Computed values

1. NaFeC₃N₃ [No. 161], spin-unpolarized: r²SCAN cell volume per atom 13.6 A^3/atom
2. PtSiS [Pbca]: r²SCAN ρ_calc 8.50 g/cc, cohesive energy 5.26 eV per atom
3. Pd₄MgP₂ [No. 65]: r2SCAN+rVV10 cell volume per atom 15.3 A^3/atom
4. ReRaO₃ [No. 221]: r²SCAN E_form -2.19 eV per atom